Pt5ZnBi (P4/mmm) by DFT-r2SCAN -> elastic constant C11 236 GPa, elastic constant C12 158 GPa, elastic constant C13 146 GPa, elastic constant C33 240 GPa, elastic constant C44 62.3 GPa, elastic constant C66 92.5 GPa
Al3Ca2MgZn4 (#115) by DFT-r2SCAN -> elastic constant C11 92.5 GPa, elastic constant C12 28.2 GPa, elastic constant C13 48.9 GPa, elastic constant C33 85.4 GPa, elastic constant C44 26.4 GPa, elastic constant C66 33.5 GPa
K6OS6Si2 (#14) by r2SCAN+rVV10 -> elastic constant C11 38.1 GPa, elastic constant C12 15.9 GPa, elastic constant C13 19.4 GPa, elastic constant C22 45.4 GPa, elastic constant C23 14.3 GPa, elastic constant C33 56.2 GPa
Ba2Ni2Ga (R-3m) by r2SCAN+rVV10 -> elastic constant C11 80.9 GPa, elastic constant C12 28.7 GPa, elastic constant C13 5.7 GPa, elastic constant C33 39.3 GPa, elastic constant C44 1.3 GPa, elastic constant C14 0.6 GPa
SrCr2F6 (C2/m) by r2SCAN+U -> elastic constant C46 -4.5 GPa
Cr2O7Si2 (#12) by r2SCAN+U -> elastic constant C44 126 GPa, elastic constant C55 115 GPa, elastic constant C66 82.4 GPa, elastic constant C15 -6.3 GPa, elastic constant C25 33.3 GPa, elastic constant C35 6.9 GPa
manganese metagermanate (#15) by r2SCAN+U -> elastic constant C46 9.8 GPa
copper bismuth oxide (#108) by DFT-r2SCAN -> elastic constant C11 115 GPa, elastic constant C12 76.3 GPa, elastic constant C13 -6.9 GPa, elastic constant C33 99.0 GPa, elastic constant C44 13.8 GPa, elastic constant C66 65.9 GPa
Ag9LaZn3 (#12) by DFT-r2SCAN -> elastic constant C46 -0.3 GPa
La6P5Se (#12) by r2SCAN+rVV10 -> elastic constant C46 20.2 GPa
UFeB4 (Pbam) by DFT-r2SCAN -> elastic constant C11 534 GPa, elastic constant C12 74.9 GPa, elastic constant C13 111 GPa, elastic constant C22 543 GPa, elastic constant C23 113 GPa, elastic constant C33 378 GPa
AlHf2Si3 (#38) by DFT-r2SCAN -> elastic constant C44 106 GPa, elastic constant C55 102 GPa, elastic constant C66 146 GPa
SrRu2GeP (I4mm) by DFT-r2SCAN -> elastic constant C11 218 GPa, elastic constant C12 84.8 GPa, elastic constant C13 49.4 GPa, elastic constant C33 81.1 GPa, elastic constant C44 61.4 GPa, elastic constant C66 107 GPa
Br2Cl4Tl2V (#12) by r2SCAN+U+rVV10 -> elastic constant C11 26.5 GPa, elastic constant C12 17.6 GPa, elastic constant C13 24.4 GPa, elastic constant C22 29.7 GPa, elastic constant C23 17.2 GPa, elastic constant C33 27.3 GPa
Cu2TeBr6 (R-3) by r2SCAN+rVV10 -> elastic constant C11 43.1 GPa, elastic constant C12 17.7 GPa, elastic constant C13 9.3 GPa, elastic constant C33 25.8 GPa, elastic constant C44 6.1 GPa, elastic constant C14 0.5 GPa
GeAsP (P21) by r2SCAN+rVV10 -> elastic constant C11 109 GPa, elastic constant C12 29.8 GPa, elastic constant C13 21.9 GPa, elastic constant C22 110 GPa, elastic constant C23 22.0 GPa, elastic constant C33 25.5 GPa
Pt4CuAu (P4/mmm) by DFT-r2SCAN -> elastic constant C11 364 GPa, elastic constant C12 151 GPa, elastic constant C13 193 GPa, elastic constant C33 263 GPa, elastic constant C44 54.8 GPa, elastic constant C66 20.0 GPa
C6H4Cl2N2NiS (#51) by r2SCAN+rVV10 -> elastic constant C11 72.5 GPa, elastic constant C12 11.3 GPa, elastic constant C13 17.3 GPa, elastic constant C22 53.9 GPa, elastic constant C23 9.0 GPa, elastic constant C33 31.6 GPa
Al10Ca7 (#166) by DFT-r2SCAN -> elastic constant C11 102 GPa, elastic constant C12 20.4 GPa, elastic constant C13 22.5 GPa, elastic constant C33 78.0 GPa, elastic constant C44 21.9 GPa, elastic constant C14 -0.4 GPa
CaLaN4 (#5) by DFT-r2SCAN -> elastic constant C11 161 GPa, elastic constant C12 60.4 GPa, elastic constant C13 54.9 GPa, elastic constant C22 112 GPa, elastic constant C23 64.6 GPa, elastic constant C33 130 GPa
Ag2Cr2MnS6 (#12) by DFT-r2SCAN -> elastic constant C11 114 GPa, elastic constant C12 29.1 GPa, elastic constant C13 38.0 GPa, elastic constant C22 112 GPa, elastic constant C23 27.6 GPa, elastic constant C33 155 GPa
hexagonal thulium trihydride (#165) by DFT-r2SCAN -> elastic constant C11 208 GPa, elastic constant C12 59.0 GPa, elastic constant C13 22.0 GPa, elastic constant C33 191 GPa, elastic constant C44 45.6 GPa, elastic constant C14 -1.9 GPa
AgAl9Sc2 (#123) by DFT-r2SCAN -> elastic constant C11 175 GPa, elastic constant C12 53.1 GPa, elastic constant C13 56.1 GPa, elastic constant C33 159 GPa, elastic constant C44 39.5 GPa, elastic constant C66 60.0 GPa
CrSbTe4 (#12) by r2SCAN+rVV10 -> elastic constant C46 -7.3 GPa